Within r²SCAN, N on O's site in amorphous InGaZnO4 (cooled at 270 K/ps) (charge -1, as a nitride ion, with N bonded to Ga at 1.88 Å, Zn at 2.13 Å, In at 2.14 Å, In at 2.24 Å) (remark: a learned potential made the glass) is found to have a highest harmonic frequency from a partial Hessian of the defect atoms only of 668 1/cm and a net atomic charge of that N from Bader analysis of -1.52 e.